Task: estimate the DFT-r2SCAN result for the (11-23) facet of ScAuGe (P63mc, No. 186).
Answer: surface energy 1.35 J/m^2

Task: estimate the r²SCAN with the gap of HSE06, with independent particles result for Mg3UN4 (Cmmm).
Answer: extinction coefficient k of the film at 365 nm 0.23 and film RI at 365 nm 2.94

Q: What does DFT-r2SCAN give for Ti8SnSi7 (P-1, No. 2)?
A: The fraction of the positive contribution to thermal expansion canceled by modes with negative Grüneisen parameters at 300 K (r2SCAN) is 0.00 % and the mean linear thermal expansion coefficient at 300 K within the full quasi-harmonic approximation (r2SCAN) is 8.9 ×10⁻⁶ K⁻¹.

Task: estimate the DFT-r2SCAN result for La4Cu5Sb8 (P4mm, No. 99).
Answer: total magnetic moment per atom 0.00 Bohr magnetons per atom

Task: estimate the DFT-r2SCAN result for Pu2Ir3Ge (R-3m, No. 166).
Answer: crystallographic density Dx 17.54 g cm⁻³, formation energy with respect to competing phases -17 meV atom⁻¹, cohesive energy per atom 6.06 eV atom⁻¹ and D(EF) 1.02 per eV per atom

Task: estimate the rev-vdW-DF2 result for Ba2CuS2Br2 (I4/mmm, No. 139).
Answer: crystallographic density Dx 4.93 g cm⁻³, formation energy with respect to competing phases 4 meV atom⁻¹ and D(EF) 0.18 per eV per atom

Task: estimate the HSE06+D3 result for In2TiF6 (P-3m1, No. 164).
Answer: ΔEf -2.76 eV atom⁻¹

Task: estimate the r²SCAN+rVV10 result for Ca4Au5Ge3 (Pm, No. 6).
Answer: crystallographic density Dx 8.95 g cm⁻³, formation energy with respect to competing phases 25 meV atom⁻¹, cohesive energy per atom 4.07 eV atom⁻¹ and D(EF) 0.37 per eV per atom

Task: estimate the r²SCAN+rVV10 result for Y5Bi4Te (I4/m, No. 87).
Answer: shear modulus of elasticity 38 GPa and Young's modulus 95 GPa

Q: What does DFT-r2SCAN give for FeCo2Ni8 (C2/m, No. 12)?
A: The crystallographic density Dx is 9.10 g cm⁻³, the formation energy with respect to competing phases is 19 meV atom⁻¹, the cohesive energy per atom is 4.71 eV atom⁻¹ and the D(EF) is 0.79 per eV per atom.

Task: estimate the DFT-HSE06 result for BaSm2CoO5 (Imm2, No. 44).
Answer: crystallographic density Dx 7.35 g cm⁻³ and formation energy with respect to competing phases -8 meV atom⁻¹

Q: What does r²SCAN+U give for Ag2CuRuO4 (P2/m, No. 10)?
A: The mean free path at which the normalized cumulative κph reaches 0.5 at 300 K in r²SCAN+U BTE calculations is 10.7 nm and the four-phonon contribution to the total scattering rate of heat-carrying phonons at 300 K (BTE, r2SCAN+U) is 16.0 %.